Calculated properties

formula, symmetry, system, theory, remark, result
LaPd2Ga, R-3m, on the lattice of LaNi2Ga, PBEsol, without LO-TO splitting, highest phonon wavenumber at q = 0 (without LO–TO splitting) 258 cm^-1
ordered CdS0.6Se0.4, #119, -1% [001] uniaxial strain, PBEsol, -, V/N 26.0 Å^3/atom
MnPd2Pb, #225, -, HSE06, -, mean density of states in a window of roughly ±0.2 eV centred on EF 0.333 states/eV per atom; degree of spin polarisation around EF -0.91 %; Voigt–Reuss–Hill shear modulus 30.51 GPa; Young's modulus E in the Hill approximation 83.84 GPa; elastic stiffness constant C11 128.5 GPa; elastic stiffness constant C12 101.8 GPa
MnCo5Pt2, #139, -, r2SCAN, -, compression modulus 195 GPa
Ba3Sc4O9, #148, -, PBEsol, doubtful, direction-averaged hole mass mh (harmonic mean) 1.425 mₑ
ordered Ti0.5Zr0.5Mo2, #216, -, r2SCAN, -, V/N 17.5 Å^3/atom
ordered In0.25Ga0.5Al0.25P, #82, -, HSE06, -, theoretical band-gap energy 2.33 eV
CaZr2SeO8, #65, cell parameters taken from CaZr2TeO8, PBEsol, -, lowest zone-center optical phonon frequency (negative if imaginary) 81.47 cm^-1